[r²SCAN+rVV10] SnV4Te8 in F-43m, No. 216: electrons per atom (filled shells, Sn 5s) = 1.5, band centre from the Fermi level (filled shells, Sn 5s) = -8.20 eV, electrons per atom (filled shells, Sn 5p) = 2.3, electrons per atom (filled shells, V 3d) = 3.8, band centre from the Fermi level (filled shells, V 3d) = -1.55 eV, electrons per atom (filled shells, Te 5s) = 1.8
[r²SCAN+rVV10] Cs3HF2 in I4/mmm, No. 139: energy above hull = 9 meV/atom, cohesive energy = 3.11 eV/atom, density = 4.43 g/cm³
[r²SCAN + SOC] La3YTe6 in Pnnm: valence spin splitting = 0.00 meV, valence spin splitting coefficient α = 0.00 eV Å, conduction spin splitting = 0.00 meV, conduction spin splitting coefficient α = 0.00 eV Å
[r²SCAN+rVV10 shifted to the HSE06 gap] C18H16Cl4N2O2 in P-1, No. 2: computed onset above band gap = 0.07 eV, onset of direct absorption at 10 per μm = 2.69 eV, direct absorption at 589 nm = 0.00 per μm, efficiency of an ideal solar cell 0.5 μm thick by direct absorption = 10.7 %
[r²SCAN] Ni2RuPt in P4/mmm, No. 123: states at Fermi level with spin-orbit coupling = 0.77 per eV per atom, cohesive energy with spin-orbit coupling = 5.07 eV/atom
[r²SCAN+rVV10] C4H4CoN2O10V4 in P2_1/m, No. 11: volume = 11.1 Å³/atom
[HSE06] Ag3InGa8Se14 in Cm, No. 8: computed least direct gap = 2.62 eV, computed band gap with spin-orbit coupling = 2.48 eV
[r²SCAN] Cu3POSe3 in Cm: electrons per atom (filled shells, Cu 3d) = 9.8, band centre from the valence band top (filled shells, Cu 3d) = -2.32 eV, electrons per atom (filled shells, P 3p) = 1.9, band centre from the valence band top (filled shells, P 3p) = -6.61 eV, electrons per atom (filled shells, O 2p) = 5.0, band centre from the valence band top (filled shells, O 2p) = -6.13 eV
[r²SCAN] V4Co2Ir3 in C2/m: mean Bader charge (V) = 1.10 e, mean Bader charge (Co) = -0.22 e, mean Bader charge (Ir) = -1.32 e
[r²SCAN] VPd6Tl in P4/mmm, No. 123: mean Bader charge (V) = 1.31 e, mean Bader charge (Pd) = -0.29 e, mean Bader charge (Tl) = 0.43 e
[r²SCAN] lanthanum dialuminide (LaAl2) in Imma, No. 74: unscreened plasma energy of free electrons = 2.81 eV, least unscreened plasma energy over polarisations = 2.64 eV, lowest plasmon = 12.85 eV, sunlight absorbed by an opaque piece = 42 %, daylight through a 10 nm film = 17 %, width of hyperbolic range = 0.00 eV
[r²SCAN+rVV10 shifted to the HSE06 gap] CsHgBr2F in P2_1/m, No. 11: onset of direct absorption at 1 per μm = 3.29 eV, computed onset above band gap = 0.08 eV, onset of direct absorption at 10 per μm = 3.94 eV, direct absorption at 589 nm = 0.00 per μm, efficiency of an ideal solar cell 0.5 μm thick by direct absorption = 2.2 %
[r²SCAN] VNiPd2 in I4/mmm: net moment = 0.00 μB/atom
[r²SCAN+rVV10] RbMg4Sb2As in P4/mmm, No. 123: hole mass (in the ab plane) = 0.80 m_e, hole mass (along c) = 0.39 m_e
[r²SCAN] YbAg2 in I4/mmm: mean interband ε2 from 800 to 2500 nm = 31
[r²SCAN+rVV10] Ba3Mg2Sb4 in C2/m: permittivity at 633 nm (ε1) = 15, permittivity at 633 nm (ε2) = 4.7